{"formula": "polar Pca2₁ Hf0.5Zr0.5O2 containing Ba on 3.12% of cation sites together with compensating O-site vacancies on 1.56% of O sites", "case": "cell and ions relaxed to zero stress, single Zr16Hf15BaO63 SQS cell, single-domain state, 1 along the long axis, 3 along P measured from the fluorite phase", "xc": "DFT-HSE06", "remark": "not checked against measurements", "stiffness coefficient C44 [GPa]": 90, "stiffness coefficient C55 [GPa]": 79, "stiffness coefficient C66 [GPa]": 115}
{"formula": "N adatom on Ru(0001) precovered with 9.8 CH per nm²", "case": "A = 1.02 nm²", "xc": "rev-vdW-DF2", "sum of net atomic Bader charges over the adsorbate [e]": -0.82, "adsorption-induced work function shift Δφ [eV]": 0.07, "highest harmonic vibrational frequency of the adsorbate [cm-1]": 575}
{"formula": "gas-phase reaction SnH3F → SnH3 + F", "xc": "ωB97M(2)//PBE0-D3(BJ)", "bond-breaking enthalpy at 298 K [kJ/mol]": 490.8}
{"formula": "SiH2I2_ad → SiH2I_ad + I_ad on δ-Ni2Si (100) (Ni-terminated, axes b < a < c)", "xc": "optB88-vdW//rev-vdW-DF2", "remark": "not checked against measurements; an adsorbate has partly split; a pose with a barely broken bond is lower", "reaction energy E_rxn, non-interacting separate adsorbates [eV]": -0.88}
{"formula": "polar Pca2₁ ZrO2 containing Mg on 3.12% of cation sites together with compensating O-site vacancies on 1.56% of O sites", "case": "(001) epitaxial film, +1% biaxial strain, alloy modeled by one Zr31MgO63 SQS, polarization reversal of 32 formula units along the lowest path found without constraints", "xc": "DFT (LDA)", "remark": "not checked against measurements; the path passes a structure below both polar states; its saddle is one of uniform reversal", "switching barrier Eb [meV per formula unit]": 32.7}
{"formula": "Mo(110) with 5.4 Cl per nm² on its terrace", "case": "etch step *MoCl4 + *Cl → MoCl5(g) (the Mo is an adatom, and takes Cl from the terrace), 1.12 nm² cell", "xc": "r2SCAN+rVV10", "remark": "not checked against measurements", "E_rxn to the adsorbed product state [eV]": 0.27, "energy change to the adsorbed product in its lowest-energy binding mode found [eV]": -0.16}
{"formula": "hcp Ru(0001) / L12 Ni3Si(111) junction", "case": "written bottom/top, 13:4 surface unit cells matched, mismatch strain up to 0.2%, each crystal twisted by 14° from the previous one (close-packed rows)", "xc": "DFT-r2SCAN", "remark": "an idealized interface", "electrons lost per unit area by the lower Ru (Bader analysis, negative if gained) [e/nm²]": -0.4, "Bader-partitioned net charge per unit area of the upper Ni3Si [e/nm²]": 0.4}
{"formula": "zinc-blende AlAs", "sg": "F-43m", "case": "O on As's site next to interstitial H, charge 0, Cs symmetry, local vibrational mode: the 2nd highest of 10 found about its light atoms, a bend or wag of H across its bonds to Al and Al", "xc": "HSE06 at r2SCAN's lattice", "remark": "further local modes may be missing", "ω_harm (64-site cell, 1 k-point) [cm-1]": 729}